a-SiO2 surface at a coverage of 4.1 OH/nm², band of the symmetric Si-O stretch of OH bonded to Si (mixed with the Si-O stretch of OH bonded to Si; motion of the slab's own bonds; one mode per cell), 1.5 nm² supercell | r2SCAN+rVV10 (remark: such values missed their lab check in r2SCAN+rVV10; one small patch, and a learned potential made the glass) | band position (harmonic approximation): 904 cm⁻¹
Si(111) with 100% of its topmost atoms present as Si–H (one H each), gain peak (mostly the umbrella of CH3 bonded to Si) in the infrared difference spectrum (after less before, reacting groups only, field normal to the surface, 20 cm-1 line width) of the step Si-H* + SiMe3(NMe2) → Si-SiMe3* + HNMe2, 1.2 nm² supercell | r2SCAN+rVV10 (remark: the product may have lower forms) | band position (harmonic approximation): 1267 cm⁻¹
β-Si3N4(0001) with 6.0 NH2 and 6.0 NH per nm², band of the rock of NH2 bonded to Si (the 2nd highest in wavenumber of 3 such; one mode per cell) at the reacting site after the step N-H* + Hf(NEtMe)4 → N-Hf(NEtMe)3* + HNEtMe, 1.5 nm² cell | r2SCAN+rVV10 (remark: such values missed their lab check in r2SCAN+rVV10; the product may have lower forms; less sure, as it couples to atoms that were held) | band position (harmonic approximation): 854 cm⁻¹ | harmonic frequency with H replaced by D: 637 cm⁻¹
4H-SiC (P63mc), Mg on Si's site, 4H polytype, charge -2, C3v symmetry, local vibrational mode: the 2nd highest of 4, mostly of atoms other than the defect's Mg, 2-fold degenerate, in a phonon gap | DFT (r2SCAN) (remark: its lab check passed, but had no case like this) | harmonic wavenumber ν̃: 706 cm⁻¹ | wavenumber ν̃ in the harmonic approximation from the smaller displacement set of the XC functional comparison: 708 cm⁻¹ | harmonic wavenumber ν̃ of the ²⁶Mg-labelled defect (²⁶Mg replacing ²⁴Mg): 705 cm⁻¹
gaseous IrCl(OH)⁻, triplet, anion of: chloro(hydroxo)iridium | ωB97X-D3(BJ) | harmonic vibrational frequency of mode 1 of 6 (ascending order): 114 cm⁻¹ | harmonic vibrational frequency of mode 2 of 6 (ascending order): 127 cm⁻¹ | harmonic vibrational frequency of mode 3 of 6 (ascending order): 330 cm⁻¹ | harmonic vibrational frequency of mode 4 of 6 (ascending order): 570 cm⁻¹ | harmonic vibrational frequency of mode 5 of 6 (ascending order): 729 cm⁻¹ | harmonic vibrational frequency of mode 6 of 6 (ascending order): 3832 cm⁻¹
monoclinic zirconium oxide (P21/c), defect pair of a substitutional Mg impurity at the Zr site and a substitutional C impurity at the O site (MgZr–CO), charge +4, at a 3-fold site of O, C1 symmetry, local vibrational mode: the highest of 3 | RPBE at r2SCAN's lattice (remark: its lab check passed, but had no case like this) | harmonic wavenumber ν̃: 1574 cm⁻¹
alpha-Al2O3 (R-3c), interstitial H, charge -1, S6 symmetry, local vibrational mode: the 2nd highest of 2, a bend or wag of H across its bonds to Al and Al, 2-fold degenerate | HSE06 at r2SCAN's lattice | harmonic wavenumber ν̃: 1372 cm⁻¹
beta-gallia (C2/m), interstitial C atom (C_i), charge +2, C1 symmetry, local vibrational mode: the 3rd highest of 3 | HSE06 at r2SCAN's lattice (remark: its lab check passed, but had no case like this; may lie within the host's longitudinal optical band) | harmonic wavenumber ν̃: 841 cm⁻¹
zinc-blende GaAs (F-43m), C on As's site next to interstitial H, charge 0, C3v symmetry, local vibrational mode: the highest of 4, mainly a stretch of C-H | PBEsol at r2SCAN's lattice | harmonic vibrational frequency (64-site supercell, single k-point): 2780 cm⁻¹
clean (0001) surface of ruthenium, band of the wag of NH2 bonded to N and Ru (one mode per cell) at the reacting site after the step N2H4 → NHNH2* + H* (N2H4 dissociates at a bond to H), 1.0 nm² supercell | DFT (PBEsol) (remark: such values missed their lab check in r2SCAN+rVV10; the product may have lower forms) | band position (harmonic approximation): 1021 cm⁻¹
monoclinic hafnium dioxide, interstitial H atom (H_i), charge +1, C1 symmetry, local vibrational mode: the highest of 2, mainly a stretch of O-H | HSE06 at r2SCAN's lattice | harmonic wavenumber ν̃: 3551 cm⁻¹
HfSiO4 (I41/amd), Si on Hf's site next to interstitial H, charge +1, C1 symmetry, local vibrational mode: the highest of 3, mainly a stretch of O-H | PBEsol at r2SCAN's lattice (remark: rough, as the stretch pulls hard on its neighbours) | harmonic wavenumber ν̃: 2643 cm⁻¹
aluminum nitride (AlN), interstitial H atom (H_i), charge -1, C3v symmetry, local vibrational mode: the 2nd highest of 2 | HSE06 at r2SCAN's lattice | harmonic wavenumber ν̃: 1373 cm⁻¹
monoclinic IGZO (InGaZnO4) (P2/m), substitutional N impurity at the O site (NO), Ga and Zn ordered in rows, charge +4, C1 symmetry, local vibrational mode: the highest of 3 found about its light atoms | RPBE at r2SCAN's lattice (remark: its lab check passed, but had no case like this; further local modes may be missing) | harmonic wavenumber ν̃: 1073 cm⁻¹